Calculated properties

Within dielectric-dependent r²SCAN hybrid on r²SCAN geometries, C on Ga's site at the Ga core of the perfect 60° dislocation in GaAs (space group F-43m) (Burgers vector 1/2⟨110⟩, line along ⟨110⟩, glide plane (111), core structure: glide set, with a 5/7 ring and a single period, one defect per 16.0 Å of line) (remark: the same calculation in r2SCAN missed its lab check in Si) is found to have a dislocation binding energy with the Fermi level at the middle of the band gap, positive if attractive, defect charge +1 in the bulk and 0 at the dislocation core of 2.01 eV.
Within PW6B95-D3(BJ)//ωB97X-D3(BJ), the ligand-exchange pathway from TaH$_3$I$_2$ + AlH$_3$ to TaH$_4$I + AlH$_2$I in the gas phase (remark: not checked against measurements) is found to have a 298 K reaction enthalpy of 43.4 kJ mol⁻¹.
Within r²SCAN+rVV10, tetragonal (P42/nmc) HfO2 with Sc on 6.25% of the cation sites and P on 6.25% of the cation sites (stress-free, one quasi-random Hf28Sc2P2O64 cell) (remark: the tetragonal cell is distorted, and is tetragonal only on average; the cell is held, and may deform if free) is found to have a ⟨Z*⟩ of Sc of 3.97 e, a ⟨Z*⟩ of Hf of 5.21 e, a ⟨Z*⟩ of P of 4.07 e and a ⟨Z*⟩ of O of -2.53 e.
Within HISS, an O atom in an interstitial position near the boundary between orthorhombic HfO$_2$(100) and amorphous SiO$_2$ (1.2 Å into the amorphous SiO2 from interface 1, bonded to 2 O at charge +2, bonded to 1 Hf + 1 Si at charge -2) (remark: one site in one model; includes a wider rearrangement of the stack; the defect moves or rebonds away from this site; its depth differs with its charge; the same calculation in HSE06 missed its lab check) is found to have a position of the +2/+1 level above the valence-band top of orthorhombic HfO$_2$ of 1.21 eV and a position of the +1/0 level above the valence-band top of orthorhombic HfO$_2$ of 2.31 eV.
a (0001)-cut slab of B4 (wurtzite, P63mc) GaN with 7 cationic layers and vacuum on both sides (2×2 cell, with 3 × (OH⁻ added on the positive face and H⁺ added on the negative face), doped with 1 Sc for Ga per 35 Å² cell, dopants in the middle layers) was studied in r²SCAN on r²SCAN+rVV10 geometries (remark: not checked against measurements; sensitive to the arrangement of H; its sign can depend on which middle layer the dopants took), where its ΔE$_{vac}$(doped) − ΔE$_{vac}$(undoped) with ΔE$_{vac}$ taken as positive minus negative polar face equals -0.02 eV.
An O atom (neighbours In at 2.09 Å (which has 4 O), In at 2.17 Å (6 O), In at 2.19 Å (5 O), In at 2.27 Å (6 O)) in amorphous In-Ga-Zn oxide (In:Ga:Zn = 4:1:1) (defect-free, quenched sample 7) was studied in r2SCAN meta-GGA (remark: not checked against measurements; a learned potential made the glass), where its O 1s binding energy shift in the initial-state approximation, relative to the O mean in the pristine film equals 0.46 eV.
Within r2SCAN meta-GGA, a Zn atom (bonded to 5 O; 3.64 Å from the defect) at interstitial H (charge +1; as a hydroxyl; nearest metals Zn at 2.3 Å, Ga at 2.6 Å, In at 2.6 Å, In at 2.7 Å and Ga at 2.9 Å) in amorphous In-Ga-Zn oxide (In:Ga:Zn = 2:3:1) (remark: not checked against measurements; a learned potential made the glass; without the cell's charged background, about 0.2 eV higher per unit of positive charge; with the core hole its sign may differ) is found to have a Zn 1s binding energy shift in the initial-state approximation, relative to the Zn mean in the pristine film of 0.18 eV and an initial-state Zn 1s core-level shift (CLS) from the same atom's binding energy in the pristine structure of 0.13 eV.
An In atom (bonded to 6 O at 2.14 to 2.26 Å) in amorphous indium-zinc oxide (2:1 In:Zn) (defect-free, quenched sample 4) was studied in HSE06 on r²SCAN geometries (remark: such values missed their lab check, which had only other elements; a learned potential made the glass), where its ¹¹⁵In quadrupolar coupling constant C_Q equals 122 MHz.
An In atom (bonded to 5 O; 3.90 Å from the defect) at an O vacancy holding two H (charge +2; as one H on metal and a hydroxyl; the missing O was bonded to 2 In and 2 Zn; nearest metals In at 1.9 Å, Zn at 2.1 Å, Zn at 2.2 Å, In at 2.6 Å and Zn at 3.7 Å) in amorphous In-Ga-Zn oxide (In:Ga:Zn = 5:1:3) was studied in LAK on r²SCAN geometries (remark: such values missed their lab check, which had only other elements; a learned potential made the glass), where its ¹¹⁵In quadrupolar coupling constant C_Q equals 284 MHz.
Within r²SCAN+rVV10, an I atom (bonded to Ti, and to Ru of the surface; one of 2 alike) of intact adsorbed TiI4 on clean Ru(0001) surface (coverage 0.99 per nm²) (remark: partly dissociated, with a bond stretched by over 18%; at best metastable, as a reacted form is lower) is found to have a r(I-Ti) of 2.80 Å, an I–Ru bond length to the surface of 2.74 Å and a z coordinate relative to the highest non-hydrogen atom of the slab without adsorbate of 2.8 Å.
A Pd substitutional on Si (PdSi) in zinc-blende Si$_{0.5}$Ge$_{0.5}$ (space group F$\bar{4}$3m, no. 216) (an ordered alloy, charge +1, spin 1/2, about C3v symmetry) was studied in PBEsol on HSE06 geometries (remark: sensitive to the k-mesh), where its total net spin on germanium atoms equals 0.52 electrons, its total net spin on palladium atoms equals 0.17 electrons and its total net spin on silicon atoms equals 0.31 electrons.
a free-standing (-111) film of 6 cation layers cut from monoclinic (P21/c) ZrO2 (bare, doped with 2 Ga for Zr and 1 O vacancy per 44 Å² cell, dopants in the outermost cation layer) was studied in r²SCAN on r²SCAN+rVV10 geometries (remark: the same calculation in r2SCAN+rVV10 missed its lab check), where its Ga segregation energy relative to the film centre, negative when favourable equals -0.695 eV per Ga.
Within DD-r²SCAN, a Pt substitutional on Al (PtAl) in corundum (aluminum(III) oxide) (net spin 1 μB at charge +2 and 0 μB at charge +1) (remark: such values missed their lab check) is found to have a vertical photoluminescence energy for electron capture at charge +2 of 7.97 eV and a vertical valence-band-to-defect transition energy, initial charge +2 of 2.18 eV.
An ordered monolayer of the carboxylic acid C3H6O2 (R-COOH → RCOO* + H*, R = ethyl, H* on a surface anion) on adsorbate-free rutile-type SnO$_2$(110) was studied in r²SCAN+rVV10 on rev-vdW-DF2 geometries (remark: not checked against measurements; sensitive to the slab's thickness; a small difference, which magnifies errors; at one density or more, not every molecule is bonded to the surface; at one density or more, protons moved, so the layer isn't quite the equation's product), where its reaction energy ΔE$_r$ per molecule inserted into the monolayer (from 3.11 to 4.66 molecules/nm², negative if downhill) equals -1.0 eV.
Within HISS, substitutional Si on an Al site near the amorphous Al$_2$O$_3$/amorphous InGa$_3$Zn$_2$O$_8$ interface (1.9 Å into the amorphous Al2O3 from interface 2, at a site bonded to 4 O, Fermi level at the VBM of amorphous InGa3Zn2O8, against Si and fcc Al) (remark: one site in one model; a hybrid's energy for a metal is a doubtful reference; not checked against measurements) is found to have a formation energy for a defect charge of +1 of -2.81 eV.
The band of the C-C stretch of CH3 bonded to C (mixed with the wag of CH2 bonded to C and Ru; rock of CH2 bonded to C and Ru; the higher in wavenumber of 2 such; one mode per cell) at the reacting site after the step Ru(dmbd)(CO)3 → Ru(dmbd)(CO)2* + CO* (dmbd = 2,3-dimethylbutadiene) on clean Al(111) surface (1.1 nm² cell) was studied in rev-vdW-DF2 (remark: such values missed their lab check in r2SCAN+rVV10; the product may have lower forms), where its ω$_{harm}$ equals 892 cm-1.
the oxygen monovacancy in the near-interface region of nitrogen-incorporated SiO$_2$ on the 4H-SiC polar faces (0.4 Å into the amorphous SiO2 from interface 1, the Si face, (0001), of 4H-SiC against nitrided SiO2, total charge 0, reaction: Si-Si + HCl → Si-Cl + H-Si) was studied in r²SCAN + harmonic transition-state theory (remark: one path at one site in one model; may include a change elsewhere in the stack; only H's modes are counted; no tunnelling; not checked against measurements), where its k$_H$/k$_D$ for the forward reaction at 125 °C equals 2.8, its k$_H$/k$_D$ for the forward reaction at 400 °C equals 2.0, its k$_H$/k$_D$ for the reverse reaction at 125 °C equals 3.1 and its k$_H$/k$_D$ for the reverse reaction at 400 °C equals 2.0.
Within TASK, a germanium vacancy close to the Ge(001)/GeO$_2$ interface (0.9 Å into the Ge from interface 1, at a site bonded to 2 Ge + 2 O) (remark: one site in one model; a metastable level in HSE06; includes a wider rearrangement of the stack; the carrier is trapped on other atoms nearby; not converged with the cell's size; the same calculation in HSE06 missed its lab check) is found to have a (-1/-2) charge transition level above the Ge VBM of 0.24 eV.
A surface Ga atom (bonded to 3 As, and to O of the adsorbate; 0.5 Å below the adsorbate-free surface's top heavy atom) beside intact adsorbed O3 on bare (110) face of In$_{0.5}$Ga$_{0.5}$As (coverage 0.69 per nm²) was studied in PBEsol ΔSCF on r²SCAN+rVV10 geometries (remark: its lab check passed, but had no case like this; the alloy is an ordered stand-in; its calibration, in a metal, may not carry over; at best metastable, as a reacted form is lower), where its Ga 2p3/2 core-level binding energy (CLBE, from the surface's pre-adsorption vacuum level, aligned to one measured peak) equals 1121.16 eV.
the reaction of In(OH)$_2$(H$_2$O)–NHIn(OH)$_2$(H$_2$O) (model compound for InN) with HF and the H$_3$O⁺ ion that cleaves the In–N linkage in water (3 further explicit waters, etchant at 1 mol/L, its parts already together, a path on which the metal first binds the new group) was studied in ωB97M-V/C-PCM//B3LYP-D4 (remark: this method missed its lab check; the change with temperature is unreliable; the metal has fewer neighbors than in many solids, so may react far more easily than its film; the metal may hold too few waters; ωB97M-V's barriers on metals are below measured ones; forms with a further bridge, which can be much lower, were left out), where its log10 of the per-bond transition state theory rate in s⁻¹ at 80 °C with 1 M preformed etchant complex equals -1.4.
gaseous RuO(CH3CH(CH3)O)F3 was studied in r²SCAN-D4//ωB97X-D3(BJ), where its singlet–triplet gap (E$_T$ − E$_S$) equals 8.5 kJ mol⁻¹.
Within r²SCAN+rVV10, one HF molecule in GeSe$_2$ in non-crystalline form (at one cell's lowest site, centred 3.08 Å from the nearest atom of the undisturbed glass, closest contact H to Se 2.29 Å, at rest) (remark: a learned potential made the glass) is found to have a molecular Bader charge of -0.09 e, a bond distance within the molecule of 0.954 Å, a largest single-atom displacement of the glass network of 0.11 Å and a strain energy stored in the glass of 0.03 eV.
An O atom (bonded to 2 In and 1 Ga; 3.45 Å from the defect) at an O vacancy with two H 2.2 and 4.7 Å away (charge +2; as one H on metal and a hydroxyl; the missing O was bonded to 2 In, 1 Ga and 1 Zn; the metals nearest to the vacant site are Zn at 2.0 Å, Ga at 2.1 Å, In at 2.5 Å, In at 2.9 Å and Ga at 3.2 Å) in In-Ga-Zn oxide (amorphous, 1:2:1 metal atomic ratio) was studied in r2SCAN meta-GGA (remark: not checked against measurements; a learned potential made the glass; without the cell's charged background, about 0.2 eV higher per unit of positive charge; with the core hole its sign may differ), where its O 1s binding energy shift in the initial-state approximation, relative to the O mean in the pristine film equals 0.36 eV and its initial-state O 1s core-level shift (CLS) from the same atom's binding energy in the pristine structure equals 0.39 eV.
Within HSE06 hybrid DFT, H_i point defect near the interface of a-La$_2$O$_3$ on a-HfO$_2$ (1.2 Å into the amorphous La2O3 from interface 1, bonded to 1 O at charge +1, bonded to 3 La at charge -1, Fermi level at the VBM of amorphous La2O3, against H2 molecules) (remark: one site in one model; includes a wider rearrangement of the stack; the H stays a proton, with its electrons on the stack's own atoms; not converged with the cell's size; not checked against measurements) is found to have a formation energy for a defect charge of 0 of 0.92 eV.
Within optB88-vdW//rev-vdW-DF2, the reaction Mo((CH3)3CN)2(N(CH3)2)2* → Mo((CH3)3CN)2(N(CH3)2)* + N(CH3)2* on Si-terminated Mo3Si(110) (remark: the same calculation in rev-vdW-DF2 missed its lab check; the barrier may be far too high, as the path may not begin at the reactant's lowest pose) is found to have a barrier height from the adsorbed reactant to the transition state of 0.79 eV.
thermal ALD of Mo on Mo(111) using MoO$_2$I$_2$ and N$_2$H$_4$ (doses: 10 Pa for 2 s then 100 Pa for 10 s, with 5 s purges) was studied in a mean-field microkinetic model on optB88-vdW//rev-vdW-DF2 (worse than guessing on published processes) (remark: this model missed its lab check; a real surface may go on oxidising; saturation is unsure, as dense layers rebuild the surface; no growth of Mo, with solid MoO2 favoured; that may be false, as this functional puts deposition too far uphill; the precursor alone deposits more if its residues can form a compound), where its net growth per cycle (GPC) of Mo at 300 °C equals 0.018 atoms/nm² and its net growth per cycle (GPC) of Mo at 400 °C equals 0.089 atoms/nm².
An Al substitutional on C (AlC) in 4H-carborundum (space group P6$_3$mc, no. 186) (on the quasi-cubic site of C, net spin 1 μB at charge +2 and 2 μB at charge +1, in a metastable form at charge +1) was studied in HISS (remark: the same atoms are lower as another defect; the spin is unsure; such barriers missed their lab check, and real ones can be far lower), where its ΔE$_b$ for electron capture, q = +2 (classical, from potential energy curves along the configuration coordinate) equals 1.67 eV and its Marcus activation energy for electron capture by the defect in charge state +2 equals 0.54 eV.
H interstitial at the (112)[1$\bar{1}$0] symmetric tilt GB in θ-CuAl$_2$ (one solute atom per 0.83 nm²) was studied in GGA-PBEsol (remark: not checked against measurements; the fracture surfaces are metastable), where its Rice-Wang change in work of separation per solute atom, solute at its most stable site on either fracture surface (negative if embrittling) equals -0.70 eV.
Within HSE06 ΔSCF on r²SCAN+rVV10 geometries, a surface O atom (bonded to H and 2 Ti; donating an H bond to N; level with the adsorbate-free surface's top heavy atom) beside the adsorbed product of the step N2H4 → NHNH2* + H* (N2H4 dissociates at a bond to H) on pristine (110) facet of rutile-type TiO$_2$ (coverage 0.87 per nm²) (remark: the product may have lower forms) is found to have an O 1s core-level binding energy (CLBE, from the surface's pre-adsorption vacuum level, aligned to one measured peak) of 537.19 eV and a ΔE$_B$(O 1s) relative to the substrate line of 1.04 eV.
The reaction O-InMe2* + tBuOH → O-InMe(OtBu)* + CH4 (co-reactant's ligand exchange; following O-H* + InMe3 → O-InMe2* + CH4; the grafted In is bonded to one O and one OH of the surface) on α-cristobalite SiO$_2$(101) at a hydroxyl coverage of 4.9 nm⁻² (one OH per silanol Si) (1.63 nm² cell) was studied in rev-vdW-DF2//r²SCAN+rVV10 (remark: not checked against measurements), where its energy change on reactant adsorption (adsorbed minus separated) equals -0.96 eV, its ΔE$_{rxn}$ (separated reactants → separated products) equals -1.04 eV, its energy of the adsorbed products relative to the separated reactants, prior to desorption equals -1.19 eV and its energy change on desorption of the product molecule (adsorbed → gas) equals 0.15 eV.
CH$_3$CH(CH$_3$)OH(ads) → CH$_3$CH(CH$_2$)OH(ads) + H(ads) on Rh(111) with 1.3 nm⁻² of preadsorbed hexafluoroacetylacetonate (1.57 nm² cell, hfac: hexafluoroacetylacetonate) was studied in rev-vdW-DF2 (remark: this method missed its lab check on clean surfaces' barriers), where its barrier height from the adsorbed reactant to the transition state equals 0.58 eV.
wurtzite AlN with Ca on 16.7% of the cation sites and Ti on 16.7% of the cation sites ((0001) film at 0% biaxial strain, one quasi-random Al32Ca8Ti8N48 cell, uniform polarization reversal through the layered hexagonal structure) was studied in HSE06 on r²SCAN+rVV10 geometries, where its theoretical E$_{gap}$ (at the transition state) equals 1.5 eV.